Task: estimate the r2SCAN+rVV10 result for the (100) face of Sb2Te3Zn4 [P-4m2, No. 115].
Answer: surface formation energy 0.41 J/m2

Q: What does r2SCAN meta-GGA give for the (010) face of CaO5Ti2 [Cmcm, No. 63]?
A: The surface formation energy is 0.92 J/m2.

Task: estimate the r2SCAN meta-GGA result for the (10-14) face of B2IrO6Sc [R-3, No. 148].
Answer: surface formation energy 1.27 J/m2

Task: estimate the r2SCAN meta-GGA result for the (11-1) face of Cs4O4Sn [C2/c, No. 15].
Answer: surface formation energy 0.27 J/m2

Q: What does r2SCAN+U give for the (10-2) face of AlMnNbO5 [P-1, No. 2]?
A: The surface formation energy is 1.01 J/m2.

Q: What does r2SCAN+rVV10 give for the (010) face of Au4Ga2Na [P21/c, No. 14]?
A: The surface formation energy is 0.88 J/m2.

Task: estimate the r2SCAN meta-GGA result for the (11-20) surface of MgWMo2N6 [R3m].
Answer: surface formation energy 3.46 J/m2

Task: estimate the r2SCAN meta-GGA result for the (100) surface of MnPtO4 [I41md].
Answer: surface formation energy 1.25 J/m2

Task: estimate the r2SCAN+rVV10 result for the (11-22) face of AsGaSi4 [P63mc, No. 186] (remark: may be polar).
Answer: surface formation energy 1.47 J/m2

Task: estimate the r2SCAN meta-GGA result for the (110) face of Ga2GeP4Zn [I-42m, No. 121].
Answer: surface formation energy 0.91 J/m2

Q: What does r2SCAN meta-GGA give for the (11-26) face of CrF6LiTl2 [R-3m, No. 166]?
A: The surface formation energy is 0.36 J/m2.

Task: estimate the r2SCAN meta-GGA result for the (331) face of BeLiSb [F-43m, No. 216].
Answer: surface formation energy 0.81 J/m2